## Nb3Mo2CN4 [Amm2], +0.75% biaxial strain parallel to (001)
WC results
density of electronic states g(E) within roughly 0.2 eV on either side of the Fermi level: 0.212 states/eV per atom
E_strain: 2.934 meV per atom
average of the two in-plane principal stresses (tension taken as positive): 5.827 GPa

## MoSiC2 [P63mc]
LDA results
density of electronic states g(E) within roughly 0.2 eV on either side of the Fermi level: 0.436 states/eV per atom

## MnAuNiGe [F-43m]
r²SCAN results
density of electronic states g(E) within roughly 0.2 eV on either side of the Fermi level: 0.502 states/eV per atom
average Fermi velocity: 5.343 10⁵ m/s
spin polarisation near the Fermi level: -17.00 %
max. atomic spin moment ms: 3.880 Bohr magnetons

## Ta2Nb2CrN5 [C2/m]
GGA-PBE results
density of electronic states g(E) within roughly 0.2 eV on either side of the Fermi level: 0.400 states/eV per atom
spin polarisation near the Fermi level: 2.63 %
max. atomic spin moment ms: 2.281 Bohr magnetons